Computed values

1. Al4Ni2Sc3 (P-6, No. 174): r²SCAN with the coupling to phonons r2SCAN electronic specific heat coefficient γ, including any spin-orbit correction 8.39 mJ/(mol K²)